Crystal & Symmetry & Case & Theory & Shortest defect bond length d_Li-Ga from a single-k-point calculation in the 64-site supercell [Å] \\
\hline
zinc-blende GaAs & F-43m & Ga on As's site next to interstitial Li, charge 0, Cs but nearly C3v symmetry & RPBE at r2SCAN's lattice & 2.489 \\